First-principles data

- O_i in a-InGaZnO₄ (quench rate 3 K/ps), site-averaged: HISS (remark: a learned potential made the glass; not checked against measurements, and a related check on crystals missed) (2-/0) thermodynamic transition level below the conduction band edge 1.37 eV, (2-/0) thermodynamic transition level above the valence band edge 2.15 eV
- surface reaction SiI* + H* → HI* + Si* on the Co/Si-terminated CoSi(100) surface: harmonic transition-state theory on optB88-vdW//rev-vdW-DF2 (remark: the same calculation in rev-vdW-DF2 missed its lab check on barriers; the saddle is mainly another motion than the bond's breaking) log10 of the forward rate coefficient in s⁻¹ per surface site at 200 °C, for unit coverages of the reactants 1.0, log10 of the forward rate coefficient in s⁻¹ per surface site at 300 °C, for unit coverages of the reactants 3.3, log10 of the forward rate coefficient in s⁻¹ per surface site at 400 °C, for unit coverages of the reactants 4.8, common logarithm of the rate constant of the back reaction in s⁻¹ per site, at 300 °C and unit coverages 13.0
- clean C54-TiSi₂(001), reaction Si(nPr)(OMe)3 → C6H15O3Si* + H* (by C-H scission; Si(nPr)(OMe)3 = trimethoxy(propyl)silane), 1.57 nm² supercell: rev-vdW-DF2//r2SCAN+rVV10 (remark: r2SCAN+rVV10 missed its lab check on barriers; the slab has a lower form) apparent barrier (transition state vs. separated reactants) -0.98 eV
- a shorted capacitor of polar (Pca21) ZrO2 (001) between Ti-ended TiN(111) electrodes, 8 cation planes thick, rock-salt TiN strained to fit the film, abrupt single-domain model, polarization counted from cubic fluorite: PBEsol with a finer k-mesh on r2SCAN+rVV10 geometries (remark: the same calculation in HSE06 missed its lab check; a band edge is near the Fermi level in r2SCAN+rVV10, so carriers may spill into the film) φ_Bn at the interface where P points from the electrode into the film 0.72 eV, Φ_n (P pointing toward the interface) 0.23 eV, hole injection barrier at the electrode from which the polarization points away 3.15 eV, hole Schottky barrier height with polarization pointing toward the interface 3.64 eV
- hydroxyl-terminated α-Al₂O₃(0001) (15.3 μ-OH/nm²), band of the O-H stretch of weakly hydrogen-bonded OH bonded to two Al (one mode per cell) at the reacting site after the step O-H* + HfI4 → O-HfI3* + HI, cell area 1.4 nm²: GGA-PBEsol (remark: not checked against measurements; the product may have lower forms; rough, from few k-points) sum of the two in-plane components of the infrared intensity per cell 180 km/mol
- bare (110)-oriented tungsten surface, ordered monolayer of the alkyne C14H26 (R-C≡CH → RCC* + ½ H2, R = dodecyl), coverage 4.04 molecules nm⁻², 2 per surface cell: optB88-vdW on rev-vdW-DF2 geometries (remark: not checked against measurements; noisy by about 0.05 eV) work function of the surface without the monolayer 5.07 eV
- monoclinic Al₈Mo₃ (C2/m), Cl interstitial defect, cell_angle_beta 101: LAK + defect scattering theory (remark: not checked against measurements; only the initial slope, as a whole at.% may add far less; may not be converged with the cell's size) orientationally averaged specific residual resistivity (dilute limit) 16600 μΩ cm per at.%
- e + Se(OH) → Se+ + OH- + e (ion-pair production, gas phase): B2GP-PLYP-D3(BJ)//ωB97X-D3(BJ) (remark: not checked against measurements) thermochemical onset at 0 K 10.65 eV
- a-In–Ga–Zn–O with cation ratio In:Ga:Zn = 1:3:6, O atom (bonded to 1 Ga and 2 Zn; 3.85 Å from the defect) at interstitial H (charge -1; as a hydroxyl; nearest metals Zn at 2.5 Å, Zn at 2.5 Å, Zn at 2.6 Å, Zn at 2.8 Å and Zn at 3.0 Å): r²SCAN (remark: not checked against measurements; a learned potential made the glass; it may ionize in a larger cell; metals trap two of the electrons, and in HSE06 such forms are almost never as stable as charge +1; without the cell's charged background, about 0.2 eV higher per unit of positive charge; with the core hole its sign may differ) initial-state chemical shift of the O 1s binding energy from its mean in the defect-free film -0.63 eV, initial-state O 1s core-level binding energy shift relative to the same atom in the defect-free structure -0.55 eV
- gallium mononitride (GaN), Sc substitutional on Ga complexed with a vacancy on the N sublattice, μ_tot(q = +3) = 0 μB, μ_tot(q = +2) = 1 μB, q = +2 in a metastable atomic configuration: r²SCAN (remark: the pair isn't bound at some charges; one vibration describes it poorly; one charge would lose its carrier to a band; such barriers missed their lab check, and real ones can be far lower) height of the crossing point above the initial-state minimum in the configuration coordinate diagram, electron capture at q = +3 2.10 eV, nonradiative electron capture barrier in the Marcus approximation, charge state +3 before capture 0.81 eV, classical activation energy for hole capture at charge +2, from the CC diagram 0.49 eV, Marcus activation energy for hole capture by the defect in charge state +2 0.34 eV
- tetragonal zirconium trialuminide (Al₃Zr) (I4/mmm), Co substitutional on Al, Wyckoff position 4e (Al), D0_23 phase: PBEsol + defect scattering theory (remark: not checked against measurements; the functionals differ widely) orientationally averaged specific residual resistivity (dilute limit) 41.9 μΩ cm per at.%
- O-vacancy defect with NH added, near the a-Al₂O₃/a-InGaZnO₄ heterointerface, at a depth of 1.5 Å in amorphous InGaZnO₄ from interface 1: HSE (remark: one site in one model; a metastable level; the glass itself may hold the carrier; this method missed its lab check) (+3/+2) charge transition level above the VBM of amorphous InGaZnO₄ 0.96 eV
- glassy Si₂N₂O, one He atom, diffusion-path bottleneck for a single cell, surrounding ring of 6 Si, 5 N and 1 O, nearest atom of the undisturbed glass 1.97 Å from the centre, closest gas–glass pair He–O at 2.09 Å, evaluated at the transition state: r2SCAN+rVV10 (remark: a learned potential made the glass) Bader atomic charge Q(He) -0.04 e, largest atomic displacement u_max (glass atoms only) 0.13 Å, ΔE_strain of the amorphous host 0.09 eV
- monoclinic HfO2 (P21/c), C on O's site next to Lu on Hf's site, charge +3, at a 3-fold site of O, C1 symmetry, local vibrational mode: the highest of 3: RPBE at r2SCAN's lattice (remark: its lab check passed, but had no case like this; the structure may be metastable in r2SCAN) harmonic frequency ω 1255 cm-1
- bare Rh(111), surface Rh atom (bonded to 9 Rh, and to O of the adsorbate; 0.1 Å above the adsorbate-free surface's top heavy atom) beside intact adsorbed HCOOH, coverage 1.01 per nm²: r2SCAN+rVV10 (remark: at best metastable, as a reacted form is lower) length of the shortest rhodium–rhodium bond 2.70 Å, longest Rh-Rh bond distance 2.72 Å, r(Rh_surf–O_ads) 2.13 Å
- amorphous In-Zn-O with In:Zn = 1:2, Zn atom (bonded to 3 O; to 4 O without the defect; 2.76 Å from the defect) at interstitial H (charge -1; as a hydroxyl; nearest metals Zn at 2.5 Å, Zn at 2.5 Å, In at 2.5 Å, Zn at 2.6 Å and Zn at 2.8 Å): r²SCAN (remark: such values missed their lab check; a learned potential made the glass; metals trap two of the electrons, and in HSE06 such forms are almost never as stable as charge +1) ⁶⁷Zn quadrupolar coupling constant C_Q 17.7 MHz, EFG asymmetry parameter η 0.47
- PbF₂ (bulk) (Fm-3m), etch reaction PbF2(s) + Hacac(g) → PbF(acac)(g) + HF(g): HSE06-D3(BJ)//r2SCAN+rVV10 (remark: only r2SCAN+rVV10 has a lab check's verdict) overall energy of reaction per atom etched 2.08 eV
- α-cristobalite SiO₂(101) with 4.9 single Si-OH groups per nm², reaction O-Hf(NEtMe)3* + NH3 → O-Hf(NH2)(NEtMe)2* + HNEtMe (co-reactant's ligand exchange; following O-H* + Hf(NEtMe)4 → O-Hf(NEtMe)3* + HNEtMe; the grafted Hf is bonded to one O and one OH of the surface), 1.63 nm² surface cell: ωB97M-V//r2SCAN+rVV10 (remark: not checked against measurements; other bonds change too) E(separated products) − E(separated reactants) -1.85 eV, E(adsorbed products) − E(separated reactants), before desorption -0.73 eV
- Y-doped wurtzite AlN with Y on 8.33% of cation sites, confined to alternate (0001) planes, supercell of Al₄₄Y₄N₄₈, σ_ij = 0 for all components: LDA (remark: the same calculation in r2SCAN+rVV10 missed its lab check) electromechanical coupling coefficient k_t² 9.3 %
- gaseous Sc(OMe), name: methoxoscandium: ωB97M-V//ωB97X-D3(BJ) (remark: not checked against measurements) EA_v 0.22 eV, electron affinity (adiabatic) 0.42 eV
- gas-phase dissociation MgHEt → MgH + C2H5: CCSD(T)//ωB97X-D3(BJ) (remark: not checked against measurements) bond dissociation energy at 0 K 2.44 eV
- Hf_Mo with an adjacent S vacancy in freestanding single-layer 2H-MoS₂: HSE lowest-energy charge state for a mid-gap Fermi level -1 e, upper limit of the stable charge-state range 0.00 e, most negative thermodynamically stable charge -2 e
- (La, N) co-substituted perovskite CaTiO₃ (1 La on Ca sites and 1 N on O sites per 8 formula units), stress-free P1 cell, most stable ordering found, pseudocubic frame with a ≤ b ≤ c: GGA-PBEsol (remark: the same calculation in r2SCAN+rVV10 missed its lab check; functionals disagree on how polar it is; the cell is polar, so this may be a frozen ferroelectric's response) soft-mode wavenumber along a 64 cm-1, soft-mode wavenumber along b 91 cm-1, soft-mode frequency ω_s in the c direction 64 cm-1, relative contribution of the soft mode to the lattice dielectric constant along a 0.16, soft-mode fraction of the ionic dielectric constant along b 0.48, relative weight of the soft mode in the phonon part of the permittivity (E ∥ c) 0.48
- 180° wall between polar domains on the (213̄0) plane of wurtzite CdS, IDB*, kink density 1 per 2.5 cells, wall displacement via kink migration: r2SCAN+rVV10 average length of the bonds formed by Cd within a ferroelectric domain 2.534 Å, average length of the bonds formed by Cd at the domain boundary 2.535 Å, average bond distance around Cd in the transition state of domain-wall migration 2.530 Å
- Si(111) covered with hydrogen except at the reacting site, band of the symmetric P-H stretch of PH2 bonded to Si (one mode per cell) at the reacting site after the step PH3(g) → PH2* + H* (at two neighbouring top atoms (bare Si and bare Si)), cell area 1.2 nm²: GGA-PBEsol (remark: not checked against measurements; the product may have lower forms; rough, from few k-points) sum of the two in-plane components of the infrared intensity per cell 13 km/mol
- polar orthorhombic (Pca21) ZrO2 with Sb on 6.25% of the cation sites and compensating vacancies on 1.56% of the O sites, stress-free, one quasi-random Zr30Sb2O63 cell, uniform polarization reversal through the tetragonal structure: HSE06 on r2SCAN+rVV10 geometries calculated band gap E_g (at the transition state) 3.55 eV
- Mo (110), bare, reaction MoCl5 → MoCl4* + Cl* at a full inhibitor layer of butylamine (bound by BuNH2 → C4H10N* + ½ H2; 5.9 per nm²), less one molecule per cell,, 1.54 nm² supercell, gas pressure 10 Pa: transition-state theory on r2SCAN+rVV10 (remark: not checked against measurements; from a constrained structure, not a true saddle; the adsorbed precursor is ionized, so this holds only at about one per cell; the rate leaves out the wait in a deeper state, so may be far too fast; the top may be a constrained point on the way into the layer; with estimated vibrations) log10 of the attempt frequency for reaction from the adsorbed state in s⁻¹ at 400 °C 12.2, log10(k/s⁻¹) from the adsorbed state at 400 °C 7.9
- SiHCl₃* on mixed Ru/Si-terminated RuSi(110) (CsCl structure): r2SCAN+rVV10//rev-vdW-DF2 (remark: the same calculation in rev-vdW-DF2 missed its lab check on binding energies; some starts fell apart, so it may be short-lived) adsorption free energy in the harmonic approximation at 200 °C and 10 Pa 0.67 eV, adsorption free energy in the harmonic approximation at 300 °C and 10 Pa 0.91 eV, adsorption free energy in the harmonic approximation at 400 °C and 10 Pa 1.14 eV
- gas-phase reaction Te(OtBu)2 + H2O → Te(OH)(OtBu) + tBuOH: ωB97M-V (remark: not checked against measurements; the barrier from the reactants' complex may be much higher) enthalpy of activation at 298 K (one step, relative to separated reactants) 58.7 kJ mol⁻¹, ΔG‡ (298 K, 1 bar), one step, relative to separated reactants 104 kJ mol⁻¹, ΔG‡ (500 K, 1 bar), one step, relative to separated reactants 136 kJ mol⁻¹, ΔG‡ (700 K, 1 bar), one step, relative to separated reactants 167 kJ mol⁻¹, entropy of activation at 298 K and 1 bar (elementary step, from separated reactants) -153 J/(mol K)
- an adlayer of MoCp on Si-terminated hexagonal MoSi2(10-11), 1.07 nm² cell: rev-vdW-DF2 (remark: not checked against measurements; the surface itself rearranges; at best metastable in rev-vdW-DF2) adlayer formation energy per adsorbate at 3.7/nm², with bulk Mo, gaseous CH₄ and gaseous H₂ as reference states 4.63 eV
- gaseous (CH2SiH3)2, name: 1,4-disilabutane: ωB97M-V//ωB97X-D3(BJ) ΔE_relax (cation, neutral geometry → cation geometry) -0.97 eV
- capacitor at V = 0 (film: wurtzite Al₀.₇₅Y₀.₂₅N (0001), both electrodes: TaN (111) with N termination), TaN in the rock-salt structure constrained to the film's in-plane cell, ordered alloy 8 cationic layers thick with minority cations along zigzag chains, one domain, sharp interfaces, polarization directed away from the electrode next to the first layer: r2SCAN+rVV10 (remark: not checked against measurements; the electrode is strained by up to 7.8%; an electrode reconstructed) N(E_F) in cation plane 7 0.00025 per eV per cation, N(E_F) in cation plane 8 0.0031 per eV per cation